- ordered CuS0.6Se0.4 (R3m): DFT-PBE volume per atom 18.9 Å3/atom
- Ti-Mo-Co compound TiMo3Co8 (P-4m2), biaxially strained by +1% in the (001) plane: DFT-PBEsol strain along the (001) plane normal -0.898 %
- zirconium(IV) telluride (P-3m1), biaxially strained by -1% in the (0001) plane: PBE+D3(BJ) (remark: without LO-TO splitting) maximum zone-center phonon frequency (no LO-TO splitting) 230 cm⁻¹
- cesium gallium rhenium oxide (CsGaRe2O6) (P4/mmm), biaxially strained by -2% in the (001) plane: DFT-PBEsol (remark: doubtful) total magnetic moment per atom 0.05 μB/atom